Compound, Space group, Case, Theory, Remark, Net spin on the atom (in its Voronoi cell) [electrons]
HfO₂, Pca2₁, "Si–Ti complex (Si_{Hf}–Ti_{Hf}), charge -3, spin 3/2, about C1 symmetry, nucleus: Ti with 7 O at 2.19 to 2.40 Å, part of the defect and with the most spin", r²SCAN on HSE06 geometries, a state with opposed spins is lower; the ground state is unsure; the electron may be partly the host's own, 1.600
4H-SiC, P6₃mc, "Ga–Mg complex (Ga_{Si}–Mg_{Si}), 4H polytype, charge -1, spin 1, on the hexagonal site of Si and the quasi-cubic site of Si, about C1 symmetry, nucleus: Si with 4 C at 1.85 to 1.89 Å, 3.76 Å from the atom with the most spin", DD-PBE0 on HSE06 geometries, the ground state is unsure, 0.004